| Compound | Symmetry | Method | Result |
|---|---|---|---|
| ReCuBa$_{2}$O$_{6}$ | Imm2 | r²SCAN | atomic volume 13.8 A^3/atom |
| NbLuO$_{4}$ | I4$_{1}$/amd | r²SCAN | elastic shear modulus 35 GPa; Young modulus 98 GPa |
| BaAgAl2Sn | P4/nmm | r²SCAN+rVV10 | magnetic moment 0.00 μ_B/atom |
| KSb$_{5}$O$_{12}$ | R3m | r²SCAN | atomic volume 15.3 A^3/atom |
| CmTa$_{4}$C$_{5}$ | R-3m | r²SCAN | density 14.29 g/cm³; energy relative to the most stable decomposition products -1 meV atom⁻¹; cohesive energy (E$_{coh}$) 7.97 eV/atom; total density of states (TDOS) at E$_{F}$ 0.25 per eV per atom |
| AgZn2(PO4)2 | Pmna | r²SCAN | atomic volume 13.4 A^3/atom |
| PuNi3-type Ir$_{3}$Y | - | r²SCAN | magnetic moment 0.00 μ_B/atom |
| BaSnAs$_{2}$O$_{8}$ | P321 | r²SCAN | theoretical band gap 3.19 eV |